Calculated properties

[rSCAN] fluorite-type BaCl2: calculated band gap = 6.1 eV
[DFT-PBEsol] zinc blende InP: bulk modulus = 67 GPa; vs measured: bulk modulus = 72.9 GPa